DFT results

GFN1-xTB (tight binding) gives SiN₂ (Pa3̄) (uniaxial strain ∥ [111]: +2%, transverse dimensions constant) a strain energy of 6.097 meV per atom and a uniaxial stress (tension positive) of 12.50 GPa.
PET-OMAD-S (machine-learned potential) gives Al₆P₂AsSb₃ (P3m1) ((112̄0) plane strained biaxially by -1.5%) a strain energy of 4.042 meV per atom and a mean in-plane stress σ∥ (positive = tensile) of -1.733 GPa.
PET-OMat-S (machine-learned potential) predicts that In₅N₄P (R3m) ([0001] axis strained uniaxially by -0.75%) has a strain energy of 0.533 meV per atom and a uniaxial stress (tension positive) of -1.254 GPa.
EAM (force field) predicts that Ti4MoWAl6 (C2/m) (-0.8% uniaxial strain along [010]) has a strain energy of 0.115 meV per atom and a uniaxial stress (tension positive) of -0.288 GPa.
BEEF-vdW predicts that rhombohedral BaTiO3 (R3m) (+1.6% biaxial strain in the (11-20) plane, other dimensions held) has a strain energy of 4.019 meV per atom and a mean in-plane stress σ∥ (positive = tensile) of 3.166 GPa.
rigid-ion Morse (force field) predicts that barium strontium oxide (Ba₃SrO₄) (Pm3̄m) (applied [110]–[001] shear of +3%) has a strain energy of 1.069 meV per atom and a τ of 0.573 GPa.
r²SCAN+D3(BJ) predicts that HgO (P3221) (+4.5% biaxial strain in the (11-20) plane) has a strain energy of 13.22 meV per atom and a mean in-plane stress σ∥ (positive = tensile) of 2.738 GPa.
PBEsol gives CdCN2 (R-3m) (-0.75% uniaxial strain along [11-20]) a strain energy of 0.187 meV per atom and a uniaxial stress (tension positive) of -0.614 GPa.